First-principles data

PtAu2AgIn2 (space group R3m) by HSE06 → density of electronic states g(E) within roughly 0.2 eV on either side of the Fermi level 0.317 states/eV per atom
CuGa4MnSe8 (space group R3m), +4.5% biaxial strain in the (0001) plane by HSE06 → magnetization M 0.28 μB per atom
TaSi7C3Ge5 (space group R3m) by PET-MAD-S 1.6 (machine-learned potential) → elastic stiffness c44 47.31 GPa, isotropic Poisson ratio (VRH) 0.287, longitudinal acoustic velocity (polycrystalline average) 6.237 km s⁻¹, v_t (polycrystal) 3.408 km s⁻¹, Θ_D (elastic) 438.3 K
In4BiTe3 (space group I4/mmm) by PET-MAD-S 1.6 (machine-learned potential) → shear modulus (VRH average) 20.39 GPa, E_Hill 53.39 GPa, elastic stiffness c11 85.79 GPa, elastic stiffness c12 24.75 GPa, elastic stiffness c13 26.77 GPa, elastic stiffness c33 92.60 GPa
Sc4Mn4PbSi3 (space group I4mm), no spin by r2SCAN → density of electronic states g(E) within roughly 0.4 eV on either side of the Fermi level 0.800 states/eV per atom
C6H6BrN (space group P2_1/m), at 3 GPa by HSE06+D3(BJ) → effective mass of electrons 2.49 m_0
SrAl6Zn4 (space group P-6m2) by HSE06 → ΔE_f -0.07 eV/atom
Hf4Mo (space group R-3m) by RPA@r2SCAN → ΔE_f 0.05 eV/atom